Simulation summary

formula  space group  system  theory  remark  result
O atom adsorbed on Rh(111) at an O precoverage of 11.9 nm⁻²  -  periodic surface cell of 1.01 square nanometres  rev-vdW-DF2  this method missed its lab check on clean surfaces  energy of formation from H$_{2}$O(g) and H$_{2}$(g) 1.53 eV; adsorption energy penalty vs. the clean surface (positive = weaker binding) 1.32 eV
step in which adsorbed CH$_{3}$C(CH)NC and adsorbed O react to give adsorbed CH$_{3}$C(C)NC and adsorbed OH on Ni(111)  -  -  r²SCAN+rVV10//rev-vdW-DF2  not checked against measurements  reaction energy with each species adsorbed separately -0.07 eV
near-interface Si dangling bond backed by three Si, HfO$_{2}$ on Si(001)  -  0.7 Å into the Si from interface 2, the lower (001) face of Si against HfO2, total charge 0, reaction: Si• + NH3 → Si-NH2 + H  HISS  one path at one site in one model; the released atom ends up bonded, not free; more than one step, with one saddle converged; not checked against measurements  ΔE$_{TS}$ vs. DB⁰ + NH$_{3}$(g) 0.53 eV
the reaction Ni(EtCp)2(g) + 2 SiH4(g) → NiSi2(s) + 2 cyclo[C(CCH2)CHCHCHCH](g) + 7 H2(g)  -  -  ωB97M(2) with measured sublimation enthalpies and rev-vdW-DF2's formation energy of the solid  the same calculation in ωB97M-V missed its lab check  ΔH$_{r}$ at 298 K 4.77 eV
CH$_{3}$C(CH)CH_ads → CH$_{3}$C(C)CH_ads + H_ads on silicon-terminated Mo$_{3}$Si(110)  -  -  RPBE//rev-vdW-DF2  -  E$_{TS}$ − E$_{IS}$, with the adsorbed reactant as initial state 0.90 eV
4H-silicon carbide  P6$_{3}$mc, No. 186  Mg-H pair ($\mathrm{Mg_{Si}}$–$\mathrm{H_{i}}$), 4H polytype, charge +1, spin 1, on the quasi-cubic site of Si, about Cs symmetry, nucleus: C with 3 Si at 1.85 to 1.86 Å and 1 Mg at 2.16 Å, 3.39 Å from the atom with the most spin  r²SCAN on HSE06 geometries  in a test radical the isotropic part was over 25% off the all-electron value  isotropic HFCC for ¹³C 25.0 MHz; ¹³C anisotropic hyperfine parameter b (A∥ = a + 2b) 14.9 MHz
bare TiN(100) versus amorphous Al2O3 with 7.2 OH per nm²  -  initial uptake of MoO2Cl2 after the inhibitor butyltrihydroxysilane (100 Pa; a layer with a one-molecule gap in each cell wherever it stays), precursor at 10 Pa  transition-state theory on r²SCAN+rVV10 (no better than guessing on published processes)  this method missed its lab check on sticking probabilities; first steps on ideal surfaces, not a film's selectivity; one patch of a glass that a learned potential made; the limits are for a further step that takes 1 s or no time; the slab has a lower form; this approach missed its lab check on selectivity; uptake on Al2O3 may be too high; uptake on TiN(100) is rough  lower bound on log₁₀(r_TiN(100)/r_Al$_{2}$O$_{3}$) at 400 °C -3.6; upper limit of the base-10 logarithm of the uptake rate on TiN(100) relative to Al$_{2}$O$_{3}$ at 400 °C -1.4
Al$_{5}$Mo  R$\bar{3}$c, No. 167  Al interstitial, Al-Al split interstitial on the Al site, lowest-energy configuration found  r²SCAN + dilute-defect thermodynamics  not checked against measurements  effective defect formation energy E$_{f}$,eff from the local Arrhenius slope of concentration at 300 °C, stoichiometric compound 4.65 eV; E$_{f}$^eff (300 °C, 0.2 at.% excess Al) 4.49 eV; E$_{f}$^eff (300 °C, 0.2 at.% excess Mo) 5.04 eV
amorphous SiO2 with 4.1 Si-CH3 per nm²  -  O atom (bonded to C and Hf, and to Si of the surface) of intact adsorbed Hf(OMe)4, coverage 0.69 per nm²  PBEsol ΔSCF on r²SCAN+rVV10 geometries  not checked against measurements; one small patch, and a learned potential made the glass  O 1s CLS vs. the central O of C–O–Hf in gaseous Hf(OMe)4 0.82 eV
H_i in low-density a-InGaZnO$_{4}$ (ρ = 5.53 g/cm³)  -  site-averaged, E$_{F}$ at the CBM, relative to ½H$_{2}$  HSE06 (relaxed in HSE06)  a learned potential made the glass; not checked against measurements  defect formation energy E^f[X^q] for q = +1 -0.54 eV; defect formation energy for q = -1, with only the hydride counted at q = -1 0.80 eV
Si(100)-(2×1), with one OH and one H on each dimer, and every OH on the same side of the row  -  reaction O-H* + SiH(NMe2)3 → O-SiH(NMe2)2* + HNMe2 (first ligand exchange), 1.18 nm² cell  rev-vdW-DF2//r²SCAN+rVV10  r2SCAN+rVV10 missed its lab check on barriers  transition-state energy above the adsorbed reactants 0.32 eV; E$_{TS}$ relative to the separated reactants -0.47 eV; reverse barrier from the adsorbed products 1.10 eV; effective barrier with desorption included (largest climb from any state to a later one along the reaction path) 0.42 eV
gas-phase reaction TeH(OSiMe3) → TeH + OSiMe3  -  -  a collision-limit estimate on ωB97M-V//PBE0-D3(BJ)  not checked against measurements; spin-orbit coupling is treated only roughly  upper bound on log10(k∞/s⁻¹) at 200 °C -10.6; upper bound on log10(k∞/s⁻¹) at 300 °C -5.7; upper bound on log10(k∞/s⁻¹) at 400 °C -2.3